Simulation summary

Q: What does r2SCAN meta-GGA give for GaIr<sub>2</sub>V (space group Fm-3m)?
A: The mass density is 14.97 g cm⁻³, the signed distance to the hull of all other phases (positive above) is 103 meV atom⁻¹, the cohesive energy of the solid is 5.90 eV/atom and the electronic density of states at the Fermi level N(E<sub>F</sub>) is 0.54 per eV per atom.

Task: estimate the r2SCAN meta-GGA result for GeH<sub>2</sub>V<sub>3</sub> (space group Ama2).
Answer: mass density 6.48 g cm⁻³, signed distance to the hull of all other phases (positive above) 36 meV atom⁻¹, cohesive energy of the solid 4.07 eV/atom and electronic density of states at the Fermi level N(E<sub>F</sub>) 0.41 per eV per atom

Task: estimate the r2SCAN meta-GGA result for bridgmanite (MgSiO3) (space group Pnma).
Answer: mass density 4.10 g cm⁻³, signed distance to the hull of all other phases (positive above) 201 meV atom⁻¹ and cohesive energy of the solid 5.85 eV/atom
When it is measured, the density is 4083 kg/m³ (perovskite).

Task: estimate the r2SCAN meta-GGA result for K4Li2Pr4Bi5 (space group P-3m1).
Answer: mass density 4.76 g cm⁻³, signed distance to the hull of all other phases (positive above) 0 meV atom⁻¹ and electronic density of states at the Fermi level N(E<sub>F</sub>) 0.30 per eV per atom

Task: estimate the r2SCAN meta-GGA result for Sr2LuTaO6 (space group Fm-3m).
Answer: mass density 7.38 g cm⁻³, signed distance to the hull of all other phases (positive above) 49 meV atom⁻¹ and cohesive energy of the solid 6.72 eV/atom

Task: estimate the r2SCAN meta-GGA result for F<sub>5</sub>Na<sub>3</sub>Sn (space group P2/m).
Answer: mass density 3.22 g cm⁻³, signed distance to the hull of all other phases (positive above) 198 meV atom⁻¹ and cohesive energy of the solid 3.80 eV/atom

Q: What does DFT (PBE) give for Li<sub>2</sub>MoO<sub>4</sub> (space group R3)?
A: The mass density is 2.28 g cm⁻³, the signed distance to the hull of all other phases (positive above) is 31 meV atom⁻¹ and the cohesive energy of the solid is 5.32 eV/atom.
In the lab, Li2MoO4 (R-3) shows a density of 3.03 g/cm³ (single crystal).

Q: What does r2SCAN meta-GGA give for Bi<sub>2</sub>CaMg<sub>2</sub> (space group P-3m1)?
A: The mass density is 5.59 g cm⁻³, the signed distance to the hull of all other phases (positive above) is -92 meV atom⁻¹ and the cohesive energy of the solid is 2.72 eV/atom.
When Bi2CaMg2 (P-3m1) is measured, the density is 5.8 g/cm³ (Al2CaSi2 type, direct density measurement).

Q: What does r2SCAN meta-GGA give for Co<sub>2</sub>Fe<sub>4</sub>IrNi (space group P4/mmm)?
A: The mass density is 10.28 g cm⁻³, the signed distance to the hull of all other phases (positive above) is 53 meV atom⁻¹, the cohesive energy of the solid is 5.13 eV/atom and the electronic density of states at the Fermi level N(E<sub>F</sub>) is 0.85 per eV per atom.

Q: What does r2SCAN+rVV10 give for α-GeSe?
A: The mass density is 5.37 g cm⁻³ and the cohesive energy of the solid is 3.60 eV/atom.
As measured, GeSe (Pnma) has a density of 5.6 g/cm³ (orthorhombic, 298 K) and a cohesive energy of 642 kJ/mol (heats of formation).

Q: What does DFT (PBE) give for rhombohedral Sb (space group R-3m)?
A: The mass density is 6.34 g cm⁻³, the signed distance to the hull of all other phases (positive above) is -5 meV atom⁻¹, the cohesive energy of the solid is 2.70 eV/atom and the electronic density of states at the Fermi level N(E<sub>F</sub>) is 0.09 per eV per atom.
Measurements on Sb (R-3m) find a density of 6691 kg/m³ (293 K) and a cohesive energy of 62.7 kcal/mol.

Q: What does r2SCAN+rVV10 give for monoclinic CsSnCl3 (space group P21/c)?
A: The mass density is 3.59 g cm⁻³, the signed distance to the hull of all other phases (positive above) is -19 meV atom⁻¹ and the cohesive energy of the solid is 3.36 eV/atom.
In experiments on it, the density is 3.45 g/cm³ (monoclinic, single crystal, directly measured density).

Task: estimate the r2SCAN+D4 result for OS<sub>2</sub>Sb<sub>2</sub> (space group P2<sub>1</sub>/c).
Answer: mass density 4.85 g cm⁻³ and signed distance to the hull of all other phases (positive above) 118 meV atom⁻¹
In experiments on OS2Sb2 (kermesite, P-1), the density is 4.68 g/cm³.

Q: What does r2SCAN meta-GGA give for K<sub>6</sub>O<sub>4</sub> (space group C2/m)?
A: The mass density is 2.40 g cm⁻³, the signed distance to the hull of all other phases (positive above) is 19 meV atom⁻¹ and the cohesive energy of the solid is 2.80 eV/atom.

Q: What does r2SCAN+D4 give for Cl<sub>3</sub>HO (space group P2<sub>1</sub>/c)?
A: The mass density is 1.84 g cm⁻³ and the signed distance to the hull of all other phases (positive above) is 120 meV atom⁻¹.

Task: estimate the r2SCAN meta-GGA result for Mo3Se2I2 (space group P1).
Answer: mass density 6.62 g cm⁻³, signed distance to the hull of all other phases (positive above) 18 meV atom⁻¹ and cohesive energy of the solid 4.00 eV/atom